PET-OMat-S (machine-learned potential) gives MgK2Rb2P2 in R-3m an E_f of -0.33 eV per atom. OFR2 predicts that ZrAgGe in I4/mmm has an E_f of -0.52 eV per atom. In experiments on BaTiO3 (P4mm), the formation enthalpy is -1647 kJ/mol, or -3.414 eV/atom (298 K). r²SCAN+D3(BJ)-ATM gives tetragonal barium titanate an E_f of -3.45 eV per atom. HSE06 predicts that NbTaN2 in Pm (Pm configuration, 42% heteroatomic pairs) (remark: doubtful: it includes the strain energy of another functional's geometry) has an E_f of -1.34 eV per atom.